{"compound": "20 nm Si with [P] = 4×10²⁰ cm⁻³ on a background of [In] = 1×10¹⁸ cm⁻³ (anneal: 1200 °C, 0.01 s)", "method": "r2SCAN solubility by mass action in a pair-diffusion simulation", "active dopant concentration at the surface [10¹⁹ cm⁻³]": 27.6}
{"compound": "33 nm Si with [As] = 3×10²⁰ cm⁻³ on a background of [B] = 5×10¹⁸ cm⁻³ (anneal: 1250 °C, 0.0044 s, interstitial multiplier 5)", "method": "r2SCAN solubility by mass action in a pair-diffusion simulation", "active dopant concentration at the surface [10¹⁹ cm⁻³]": 22.2}
{"compound": "30 nm of Ge with 2×10¹⁹ cm⁻³ Sb on 1×10¹⁶ cm⁻³ Ga, after 0.016 s at 780 °C", "method": "VASP (LDA)", "active dopant concentration at the surface [10¹⁹ cm⁻³]": 1.51}
{"compound": "Ge junction formed by a 4 s drive-in at 670 °C from a 30 nm layer with 1×10²⁰ cm⁻³ Ga into a background doping of 1×10¹⁷ cm⁻³ P", "method": "VASP (LDA)", "active dopant concentration at the surface [10¹⁹ cm⁻³]": 9.98}
{"compound": "80 nm Ge with [P] = 5×10¹⁹ cm⁻³ on a background of [Al] = 1×10¹⁶ cm⁻³ (anneal: 560 °C, 10000 s)", "method": "VASP (LDA)", "active dopant concentration at the surface [10¹⁹ cm⁻³]": 1.80}
{"compound": "18 nm of Si with 6×10²⁰ cm⁻³ P on 1×10¹⁸ cm⁻³ B, after 0.002 s at 1250 °C", "method": "r2SCAN solubility by mass action in a pair-diffusion simulation", "active dopant concentration at the surface [10¹⁹ cm⁻³]": 33.1}